A two-dimensional crystal of rhombohedral YLaGeI2 (space group R3m) (layer number N = 1) was studied in DFT-LDA (remark: doubtful: it includes the strain energy of another functional's geometry), where its E_f equals -1.44 eV/atom.